DFT results

## trigonal Te, +1% biaxial strain in the (0001) plane
GW (G0W0@PBE) results
theoretical energy gap: 0.56 eV
measured: unstrained Te (P3121): band gap = 0.33 eV (bulk)

## Al4GaInN6 (P3m1), +1.5% biaxial strain in the (0001) plane
DFT (PBEsol) results
strain component in the direction normal to (0001): -0.850 %

## Ta3VO10 (Pm)
r2SCAN meta-GGA results
CBM effective mass: 2.55 mₑ

## TiZr2NbSi4 (Pmm2)
MACE-MPA-0 (machine-learned potential) results
lowest zone-center optical phonon frequency (negative if imaginary): 60.06 cm⁻¹

## TiFe5Co6 (P2/m)
MACE-MPA-0 (machine-learned potential) results
modulus of rigidity (Hill average): 93.83 GPa
E_Hill: 243.4 GPa
Poisson's ratio (Hill): 0.297
longitudinal sound speed in the polycrystalline material: 6.422 km s⁻¹
shear sound speed (polycrystalline): 3.449 km s⁻¹
Debye temperature from elastic constants: 501.6 K

## ZrS2 (P2_1/c), +1.6% biaxial strain in the (010) plane
DFT (PBEsol) results
maximum distance from S to its first-shell neighbors: 2.668 Å
strain component in the direction normal to (010): -1.232 %

## ordered Sn0.5Ge0.5N (Ima2)
DFT (PBEsol) results
hole eff. mass (directional harmonic avg.): 0.553 mₑ

## ordered W0.5Mo0.5O3 (P4cc), +1.5% uniaxial strain along [001]
AM05 results
remark: doubtful
hole eff. mass (directional harmonic avg.): 1.810 mₑ